Computed values

[DFT (r2SCAN)] ordered Hf0.25Ti0.75N (space group Pm-3m): phonon-limited resistivity at 300 K along the best direction in r2SCAN = 20.90 μΩ cm, ratio of the highest to the lowest resistivity by direction in r2SCAN = 1.00, phonon-limited resistivity at 77 K by Ziman's formula in r2SCAN = 2.13 μΩ cm, rise of the phonon-limited resistivity with temperature at 300 K in r2SCAN = 0.410 % per K, Drude lifetime of the electrons at 300 K in r2SCAN = 4.0 fs, plasma energy in r2SCAN = 7.64 eV
[DFT (r2SCAN)] CsTaMoReTe3 (space group P21/m): phonon-limited resistivity at 300 K along the best direction in r2SCAN = 74.17 μΩ cm, ratio of the highest to the lowest resistivity by direction in r2SCAN = 55.79, phonon-limited resistivity at 77 K by Ziman's formula in r2SCAN = 35.76 μΩ cm, rise of the phonon-limited resistivity with temperature at 300 K in r2SCAN = 0.357 % per K, Drude lifetime of the electrons at 300 K in r2SCAN = 10.1 fs, plasma energy in r2SCAN = 1.54 eV
[DFT (r2SCAN)] ErMgHg2 (space group Fm-3m): phonon-limited resistivity at 300 K along the best direction in r2SCAN = 9.78 μΩ cm, ratio of the highest to the lowest resistivity by direction in r2SCAN = 1.00, phonon-limited resistivity at 77 K by Ziman's formula in r2SCAN = 2.11 μΩ cm, rise of the phonon-limited resistivity with temperature at 300 K in r2SCAN = 0.343 % per K, Drude lifetime of the electrons at 300 K in r2SCAN = 13.2 fs, plasma energy in r2SCAN = 6.15 eV
[DFT (r2SCAN)] Zr2NbBeB5 (space group P3m1): phonon-limited resistivity at 300 K along the best direction in r2SCAN = 7.97 μΩ cm, ratio of the highest to the lowest resistivity by direction in r2SCAN = 1.47, phonon-limited resistivity at 77 K by Ziman's formula in r2SCAN = 0.45 μΩ cm, rise of the phonon-limited resistivity with temperature at 300 K in r2SCAN = 0.512 % per K, Drude lifetime of the electrons at 300 K in r2SCAN = 46.9 fs, plasma energy in r2SCAN = 3.42 eV